Computed values

We ran PET-MAD, by classical dynamics on Ca2MgSi2O7 in P-421m (temperature: 1600) and found that its mean linear thermal expansion from 300 K to 1600 K in dynamics under a universal potential is 12.2 10⁻⁶/K.